First-principles data

compound  space group  system  theory  enthalpy of formation [eV atom⁻¹]  expt.
HBTeO4  P1  -  r²SCAN+rVV10  -1.62  -
AgTlSe  F-43m  -  r²SCAN+rVV10  -0.16  AgTlSe (phase not stated): formation enthalpy -74.3 kJ/mol (298 K, EMF)
PdK3F5  P4/mbm  -  r²SCAN+rVV10  -2.51  -
CuCsS  Cmcm  -  r²SCAN+rVV10  -0.89  -
Ga2LiKCs4F12  R-3m  -  r2SCAN  -3.09  -
In2TeS  R-3m  -  r2SCAN  -0.43  -
InRbSiO4  Pna21  -  r²SCAN+rVV10  -2.40  -
GaHTe  Cmc21  -  r²SCAN+D4  -0.22  -
Au3K2RbAs2  R-3m  -  r²SCAN+rVV10  -0.56  -
SbS2F7  P1  -  r²SCAN+D4  -1.83  -
Cu3AcCa2O6  P4/mmm  -  r²SCAN+rVV10  -2.16  -
HgPdRa  P63/mmc  -  r2SCAN  -0.56  -
CsClF2  Pnma  -  HSE06  -1.69  -
copper(II) gallate (CuGa2O4)  P-1  -  r2SCAN  -1.55  CuGa2O4 (Fd-3m): formation enthalpy -1228 kJ/mol (298 K)
CsAsO3  Pma2  -  r2SCAN  -1.63  -
LaScZn2  P4/mmm  no spin  r2SCAN  -0.34  -
yttrium monoselenide (YSe)  R3m  -  r2SCAN  -2.00  -
Hg4H2ClF2  P-1  -  r²SCAN+rVV10  -0.84  -
PtGeSe  Pca21  -  r2SCAN  -0.62  -
Y2MgCd2  I4/mmm  -  PBE  -0.23  -
IrKH4  P4/mmm  -  r2SCAN  -0.17  -
ordered Hg0.5Zn0.5Se  P-4m2  -  r²SCANh  -0.58  -
rubidium tetrafluoroborate (RbBF4)  I41/amd  -  r2SCAN  -3.25  RbBF4 (Pnma): formation enthalpy -1880 kJ/mol
AgLi2P  P63/mmc  -  HSE06  -0.55  -
OsDyB2  Pnma  -  r2SCAN  -0.65  -
InCdSbTe  R3m  -  r²SCAN+rVV10  -0.34  -
ZnBiF6  R-3  -  r²SCAN+rVV10  -2.34  -
SnLi2GeS4  I-42m  -  r2SCAN  -0.86  -
CuBa2LiAs2  P-6m2  -  PBE  -0.87  -
YCsSe4  P4/nbm  -  r²SCAN+rVV10  -1.38  -
CuLiSb  R-3m  -  r2SCAN  -0.33  -
yttrium sesquichloride (Y2Cl3)  C2/m  -  r²SCAN+D4  -2.22  -